Simulation summary

compound & system & functional & remark & quadrupole interaction constant C_Q of the ⁷¹Ga nucleus [MHz] \\
\hline
amorphous In-Ga oxide (In:Ga = 1:5) & Ga atom (bonded to 4 O; 3.06 Å from the defect) at an O vacancy holding one H (charge -1; as H on metal; the missing O was bonded to 1 In and 2 Ga; nearest metals Ga at 1.7 Å, In at 1.8 Å, Ga at 2.2 Å, Ga at 3.2 Å and Ga at 3.3 Å) & HSE06 on r2SCAN geometries & such values missed their lab check; a learned potential made the glass; metals trap two of the electrons, and in HSE06 such forms are almost never as stable as charge +1 & -8.6 \\